Compound & Symmetry & System & Functional & Remark & Result \\
\hline
quartz (silica) & P3$_2$21, no. 154 & F interstitial next to Mg at the Si position & HSE06 hybrid DFT & Mg_Si–F_i(-3) may not be converged; Mg_Si–F_i can rearrange into a lower defect & M$_{tot}$ (q = -3) 0 Bohr magnetons \\
diamond cubic silicon & - & Cr interstitial next to Zn on a lattice site & HSE06 hybrid DFT & - & M$_{tot}$ (q = +1) 3 Bohr magnetons; M$_{tot}$ (q = 0) 4 Bohr magnetons; M$_{tot}$ (q = -1) 5 Bohr magnetons \\
monoclinic IGZO & P2/m, no. 10 & In vacancy next to Li at the Zn position, compositionally ordered alloy & HSE06 hybrid DFT & Li_Zn–v_In(-4) may not be converged; Li_Zn–v_In can rearrange into a lower defect & M$_{tot}$ (q = -4) 0 Bohr magnetons \\
zinc blende SiGe & F$\bar{4}$3m, no. 216 & P at the Ge position next to P at the Ge position, compositionally ordered alloy & HSE06 hybrid DFT & P_Ge–P_Ge(0) can rearrange into a lower defect; P_Ge–P_Ge can rearrange into a lower defect & M$_{tot}$ (q = 0) 0 Bohr magnetons \\